First-principles data

Calculations on CsO3Cl (space group Pnma) (biaxially strained by +3.6% in the (001) plane) with HSE06@PBE yield a calculated minimum vertical band gap of 7.303 eV.